Simulation summary

compound & system & method & remark & log10 of the zero-point-corrected forward rate per second (at 125 °C) & log10 of the zero-point-corrected forward rate per second (at 400 °C) & log10 of the zero-point-corrected reverse rate per second (at 125 °C) & log10 of the zero-point-corrected reverse rate per second (at 400 °C) \\
\hline
normal Si-Si bond close to the Si(001)/SiO2 interface in model 2 & 1.9 Å into the Si from interface 1, total charge 0, reaction: Si-Si + H2 → Si-H + H-Si & RPBE + transition-state theory with a kT/h prefactor & one path at one site in one model; not checked against measurements & -9.7 & -0.2 & -7.0 & 1.4 \\
O vacancy in the vicinity of the a-InGaZnO4/a-SiO2 interface & 2.2 Å into the amorphous InGaZnO4 from interface 1, total charge 0, reaction: the O vacancy + H2 → 2 H on its cations & r2SCAN+rVV10 + transition-state theory with a kT/h prefactor & one path at one site in one model; may include a change elsewhere in the stack; not checked against measurements & 5.3 & 8.7 & 4.5 & 8.2 \\